DFT results

Ga0.75Sc0.25N (wurtzite), La content 4.17% of cation sites, zero stress, one Ga34Sc12La2N48 SQS supercell, best unconstrained minimum-energy path found for switching 48 f.u. / HSE06 on r2SCAN+rVV10 geometries (remark: not checked against measurements) / transition-state energy for polarization switching, relative to the initial polar state: 78.1 meV per formula unit